Calculated properties

crystal  symmetry  system  method  remark  result
the gas-phase abstraction Ir(Me-amd)(CO)2 + Cl → Ir(CH3NC(CH3)NCH2)(CO)2 + HCl  -  Me-amd: N,N'-dimethylacetamidinate  r2SCAN-D4//ωB97X-D3(BJ)  the same calculation in ωB97M-V missed its lab check on transition metals' reaction enthalpies  reaction enthalpy at 298 K -81.3 kJ/mol
a regular Ge-Ge bond near the interface of nitrided GeO2 on Ge(001)  -  1.1 Å into the Ge from interface 2, at a site bonded to 3 Ge + 1 N  HSE  one site in one model; one charge is only metastable; this method missed its lab check  transition level above valence band of Ge (+2/0) -0.58 eV; transition level below conduction band of Ge (+2/0) 1.24 eV; transition level above valence band of amorphous GeO2 (+2/0) 2.77 eV; transition level below conduction band of amorphous GeO2 (+2/0) 2.42 eV
complex formation equilibrium [Fe(H2O)6]³⁺ + C6H18N4 ⇄ [Fe(C6H19N4)(OH)(H2O)2]³⁺ + 3 H2O in aqueous medium  -  ligand, in any protonation state: triethylenetetramine  r2SCAN-D4/SMD//B3LYP-D4 with 12 explicit outer waters  the same calculation in ωB97M-V/SMD missed its lab check; the method's mean absolute error on like measurements is 2.9 log units  log10 of the binding constant at 25 °C 20.5
InAs (F-43m) with Hf replacing 3.12% of the In atoms (5.6×10²⁰ cm⁻³)  -  non-SOC calculation, ordered array of charge-neutral dopants, undoped r2SCAN+rVV10 cell parameters  r²SCAN  not checked against measurements; dopant states pin the Fermi level, so the carrier count is an estimate  mean energy of the majority-spin Hf d level in the conduction band (above the valence band edge) 1.50 eV; bottom of the majority-spin Hf d level in the conduction band (above the valence band edge) 1.42 eV; top of the majority-spin Hf d level in the conduction band (above the valence band edge) 1.64 eV; filling of the majority-spin Hf d level in the conduction band 20 %; share on Hf of the majority-spin Hf d level in the conduction band 53 %
IrSi  Pnma  MnP-type, b < a < c, uniaxial tension along [100], all other stress components relaxed  r²SCAN  -  strain energy (at 1% tensile strain) 1.7 meV/atom; strain energy (at 2.5% tensile strain) 10.3 meV/atom; strain energy (at 3.8% tensile strain) 22.4 meV/atom; strain energy (at 4.4% tensile strain) 29.9 meV/atom; strain energy (at 5% tensile strain) 38.4 meV/atom; strain energy (at 5.6% tensile strain) 47.7 meV/atom
Pca2_1 Hf0.5Zr0.5O2(001) ferroelectric capacitor with RuAl(110) top and bottom electrodes in short circuit  -  d = 8 cation planes, ordered, CsCl-type RuAl strained to the film, ideal abrupt interfaces, one domain, P counted from cubic fluorite, top-interface coverage of 1/2 added O per outermost cation, polarized away from the top interface  TASK on r2SCAN+rVV10 geometries  the same calculation in HSE06 missed its lab check  electron barrier (interface that the polarization points away from) 2.03 eV; electron barrier (interface that the polarization points toward) 2.04 eV; hole barrier (interface that the polarization points away from) 3.32 eV; hole barrier (interface that the polarization points toward) 3.30 eV
monoclinic Hf0.5Zr0.5O2 (P21/c) alloyed with Y and V at 9.38% and 9.38% of the metal sites, respectively  -  fully relaxed Hf13Zr13Y3V3O64 supercell, one special quasi-random structure  GGA-PBEsol  not checked against measurements  mean optical permittivity 5.43
alpha-quartz SiO2  -  substitutional sulfur impurity at the oxygen site adjacent to a substitutional aluminum impurity at the silicon site, charge 0, spin 1/2, about C1 symmetry, nucleus: O with 2 Si at 1.62 Å, 3.11 Å from the atom with the most spin  HSE  -  isotropic ¹⁷O hyperfine coupling a -10.6 MHz; axial ¹⁷O hyperfine coupling b (A∥ = a + 2b) -3.14 MHz; quadrupole coupling eQVzz/h of ¹⁷O -5.38 MHz; field-gradient asymmetry η 0.26; net spin on the atom (in its Voronoi cell) 0.023 electrons; net s spin on the atom (in its PAW sphere) 0.001 electrons
rhombohedral Bi2Te3  R-3m  oxygen interstitial, μ_i = μ_i(pure element) for every species  rev-vdW-DF2 with HSE06 band edges  a lower state may be missing; not checked against measurements  formation energy with Fermi level in mid gap -0.61 eV; most stable charge with Fermi level in mid gap 0.00 e
reaction of SiCl2(OH)2 with H2O to form SiCl(OH)3 and HCl in the gas phase  -  -  CCSD(T)//ωB97X-D3(BJ)  the same calculation in ωB97M-V missed its lab check on activation energies; part of the path wasn't followed, so the barrier may be higher  activation enthalpy at 298 K (from separated reactants, singlet path) 53.5 kJ/mol
θ-TaN(0001), with a full layer of NH in the places of the next N  -  reaction N-Ta(NtBu)(NEt2)2* + NH2 → N-Ta(NtBu)(NEt2)(NEtCHMe)* + NH3 (hydrogen abstraction by a radical; following N-H* + Ta(NtBu)(NEt2)3 → N-Ta(NtBu)(NEt2)2* + HNEt2; the grafted Ta is bonded to one N of the surface), 0.89 nm² cell  RPBE//r2SCAN+rVV10  not checked against measurements; a structure isn't fully relaxed; its electronic state is in doubt  adsorption energy before reaction (negative if bound) -0.18 eV; reaction energy (from the separated reactants to the separated products) -1.20 eV; reaction energy (from the separated reactants to the separated products, at the best site found) -1.99 eV; reaction energy (from the separated reactants to the adsorbed products, before desorption) -1.14 eV
RhSi  Pnma  Ti migration by the vacancy mechanism, on Rh's site, paired with a vacancy of Rh, axes b < a < c, rich limits set by the pure elements or spontaneous vacancies, ignoring other compounds  r²SCAN  this method missed its lab check; an upper bound; diffusion in real samples may be far faster  activation energy of diffusion with equilibrium vacancies (Rh-rich) 5.53 eV; activation energy of diffusion with equilibrium vacancies (Si-rich) 3.84 eV